{"compound": "a-HfO2 with an OH site density of 6.7 sites/nm²", "system": "reaction O-H* + Hf(OiPr)4 → O-Hf(OiPr)3* + iPrOH (Hf(OiPr)4 = tetraisopropoxohafnium) at a full inhibitor layer of aniline (bound by aniline + OH* → C6H6N* + H2O; 4.2 per nm²), 1.19 nm² supercell", "method": "r2SCAN+rVV10", "remark": "not checked against measurements; a surface atom is drawn up, over an unknown barrier; an unconfirmed saddle; crowded by its periodic images; one patch of a glass that a learned potential made", "activation barrier from the adsorbed state [eV]": 1.75}